Computed values

r2SCAN+rVV10 predicts that Rb₆OCl₃ (R3̄c) has a total magnetic moment per atom of 0.00 μ_B/atom. r2SCAN+rVV10 gives Ca₂RuGa (R3m) a total magnetic moment per atom of 0.00 μ_B/atom. r2SCAN+rVV10 predicts that BaUS3 (Pnma) has a total magnetic moment per atom of 0.40 μ_B/atom. DFT-r2SCAN gives Sr₆Sn₂N (Fm3̄m) a total magnetic moment per atom of 0.00 μ_B/atom. DFT-r2SCAN predicts that BaSr₆Au₃ (P2₁/m) has a total magnetic moment per atom of 0.00 μ_B/atom. DFT-r2SCAN gives SrPtIO₆ (P312) a total magnetic moment per atom of 0.00 μ_B/atom. DFT-r2SCAN predicts that SrCa₂Zn (Immm) has a total magnetic moment per atom of 0.00 μ_B/atom. r2SCAN+rVV10 predicts that Ba₇TeSe₅ (Cmcm) has a total magnetic moment per atom of 0.00 μ_B/atom. r2SCAN+rVV10 gives NpNBr (P4/nmm) a total magnetic moment per atom of 1.00 μ_B/atom. DFT-r2SCAN gives Yb₄Rh₇As₆ (Im3̄m) a total magnetic moment per atom of 0.10 μ_B/atom. DFT-r2SCAN gives Ba₃Sr₂Au (Immm) a total magnetic moment per atom of 0.00 μ_B/atom. When Co2VGa (Fm-3m) is measured, the saturation moment per atom is 0.487 μB (at 4.2 or 5 K). AM05 predicts that L21 Co₂VGa has a total magnetic moment per atom of 0.00 μ_B/atom. DFT-r2SCAN gives Sr₄ZnIn (P4/mmm) a total magnetic moment per atom of 0.00 μ_B/atom. DFT-r2SCAN predicts that ordered LiVSe₀.₅S₁.₅ (P3m1) has a total magnetic moment per atom of 0.00 μ_B/atom. BEEF-vdW predicts that CsCl-type ZrCo has a total magnetic moment per atom of 0.47 μ_B/atom. DFT-r2SCAN predicts that Ca₈AuZn₂ (C2/m) has a total magnetic moment per atom of 0.00 μ_B/atom. DFT-r2SCAN gives Ti5VNi4 (Pmma) a total magnetic moment per atom of 0.09 μ_B/atom. DFT-r2SCAN predicts that V3Pt5 (P4/mmm) has a total magnetic moment per atom of 0.00 μ_B/atom. r2SCAN+rVV10 gives Pu2N2F7 (Cmmm) a total magnetic moment per atom of 0.82 μ_B/atom. DFT-r2SCAN predicts that Ca₃Cu₆Si₂ (Im3̄m) has a total magnetic moment per atom of 0.00 μ_B/atom. DFT-r2SCAN predicts that Ba₅Zn₄ (C2/m) has a total magnetic moment per atom of 0.00 μ_B/atom. HSE06+D3 gives β-FeSe (P4/nmm) (remark: D3 may have made this false; it relaxed far from the starting structure; in its own antiferromagnetic order) a total magnetic moment per atom of 0.00 μ_B/atom. DFT-r2SCAN gives NaCl-type NpAs a total magnetic moment per atom of 1.98 μ_B/atom. PBE0 gives TmPt3 (Pm-3m) (remark: 4f moments left out) a total magnetic moment per atom of 0.00 μ_B/atom.